## VMoS4 [P-6m2], on the lattice of TaMoS4
PBE+D3(BJ) results
mean nearest-neighbour distance: 2.396 angstrom
mean V-site bond distance (CN = 6): 2.374 angstrom

## ordered InSe0.5S0.5, nanosheet
PBE+D3(BJ) results
remark: doubtful: it includes the strain energy of another functional's geometry
formation energy from the elements: -0.46 eV per atom